Compound, Symmetry, Case, Functional, Seebeck coefficient at 600 K (doping 1e+18 per cm³) [μV/K], Seebeck coefficient at 600 K (doping 1e+19 per cm³) [μV/K], Seebeck coefficient at 600 K (doping 1e+20 per cm³) [μV/K], Seebeck coefficient at 600 K (doping 1e+21 per cm³) [μV/K]
Th2AlH4, "I4/mcm, No. 140", free carriers (electrons), HSE06 + spin-orbit coupling, 7, 7, 7, 5